DFT results

| Crystal | Space group | System | Theory | Remark | Result |
|---|---|---|---|---|---|
| CrSbSe3 | Pnma | Hg substituting for Sb, 1 in 8 | r2SCAN | - | net spin moment of the cell 23 μB; largest spin moment on one atom 3.053 μB |
| AgP2VS6 | - | Zn substituting for P in a sheet, 1 in 4 | r2SCAN+D3(BJ)-ATM | not the ground state | net spin moment of the cell 3 μB; largest spin moment on one atom 1.799 μB |
| monoclinic Ba₂CN₂BrI | Cm, #8 | neutral bromine vacancy, periodic cell with 28 atoms | BEEF-vdW | - | net spin moment of the cell 1 μB; largest spin moment on one atom 0.022 μB |
| trigonal Mn-Fe-Pd-Ni compound MnFePdNi | P3m1, #156 | nickel-site platinum, x_Pt = 25% | r2SCAN | doubtful | net spin moment of the cell 28.93 μB |
| tetragonal rubidium sodium magnesium phosphide (RbNaMg₂P₂) | P4mm, #99 | neutral phosphorus vacancy (site 1 of 2), periodic cell with 24 atoms | r2SCAN+D3(BJ)-ATM | doubtful | net spin moment of the cell 1 μB |
| tetragonal magnesium selenide (MgSe) | P4₂/mnm, #136 | selenium-site bismuth, 1 out of 16 | optB88-vdW | - | net spin moment of the cell 0.999 μB; largest spin moment on one atom 0.333 μB |
| cubic CmO₂ | Fm3̄m, #225 | oxygen-site nitrogen, 1 out of 16 | HSE06 | - | net spin moment of the cell 47 μB; largest spin moment on one atom 6.276 μB |
| tetragonal magnesium cadmium selenide (MgCdSe₂) | P4̄m2, #115 | selenium-site antimony, 1 out of 16 | GAM | - | net spin moment of the cell 1 μB; largest spin moment on one atom 0.228 μB |
| tetragonal barium ruthenium oxide (Ba₃Ru₂O₇) | I4/mmm, #139 | neutral barium vacancy (12-fold site), periodic cell with 24 atoms | HSE06 | doubtful | net spin moment of the cell 10.08 μB |
| Ru5Ir3AgCu | P3m1 | Pd substituting for Ir (site 1 of 3), 11.1% Pd | r2SCAN | doubtful | net spin moment of the cell 3.714 μB |
| cubic double perovskite Sr₂AlNbO₆ | - | aluminum-site beryllium, 1 out of 4 | r2SCAN+rVV10 | doubtful | net spin moment of the cell 0.310 μB; largest spin moment on one atom 0.028 μB |
| monoclinic GaAl₄B₃P₈ | Cm, #8 | neutral phosphorus vacancy (site 5 of 6), periodic cell with 32 atoms | MS-B86bl | doubtful | net spin moment of the cell 0.129 μB; largest spin moment on one atom 0.036 μB |
| chalcopyrite AgGaS₂ | - | silver-site platinum, x_Pt = 12.5% | PBEsol | doubtful: the moment doesn't fit the electron count, so bands are partly filled on this k-mesh | net spin moment of the cell 0.852 μB; largest spin moment on one atom 0.365 μB |
| In2Ge2O7 | Fd-3m | Ga substituting for Ge, 1 in 8 | AM05 | doubtful: the moment doesn't fit the electron count, so bands are partly filled on this k-mesh | net spin moment of the cell 0.879 μB; largest spin moment on one atom 0.056 μB |
| cubic potassium rubidium uranium oxide (KRbU₂O₆) | Fm3̄m, #225 | neutral rubidium vacancy, periodic cell with 40 atoms | r2SCAN | - | net spin moment of the cell 7 μB; largest spin moment on one atom 0.774 μB |
| rhombohedral cobalt silicide (CoSi₃₁) | R3, #146 | close dopant pair | r2SCAN+rVV10 | doubtful: the moment doesn't fit the electron count, so bands are partly filled on this k-mesh | net spin moment of the cell 2.231 μB; largest spin moment on one atom 1.634 μB |
| tetragonal NpSbSe | P4/nmm, #129 | selenium-site arsenic, 1 out of 8 | HSE06 | - | net spin moment of the cell 31.07 μB; largest spin moment on one atom 3.675 μB |
| 2H-Si | - | gold on a lattice site, 1 out of 48 | r2SCAN+rVV10 | - | net spin moment of the cell 1 μB; largest spin moment on one atom 0.081 μB |
| alpha-Li₂O | - | lithium-site palladium, 1 out of 32 | WC | - | net spin moment of the cell 1 μB; largest spin moment on one atom 0.597 μB |
| LiNbFeSn | F-43m | neutral Sn-on-Nb antisite, 32-atom cell | r2SCAN | doubtful | net spin moment of the cell 1 μB; largest spin moment on one atom 1.290 μB |
| YS2 | C2/m | Zr substituting for Y, 1 in 8 | r2SCAN | - | net spin moment of the cell 1 μB; largest spin moment on one atom 0.471 μB |
| MnC2N2S2 | P-1 | neutral S vacancy, 28-atom cell | LDA | - | net spin moment of the cell 0.000 μB; largest spin moment on one atom 4.407 μB |
| Cd4HgS3Te2 | Cm | Sb substituting for Te (site 1 of 2), 1 in 6 | r2SCAN+D4 | doubtful | net spin moment of the cell 0.000 μB; largest spin moment on one atom 0.000 μB |
| monoclinic ruthenium iron telluride (RuFeTe₄) | P2/m, #10 | neutral ruthenium vacancy, periodic cell with 24 atoms | WC | doubtful: the moment doesn't fit the electron count, so bands are partly filled on this k-mesh | net spin moment of the cell 1.164 μB; largest spin moment on one atom 0.300 μB |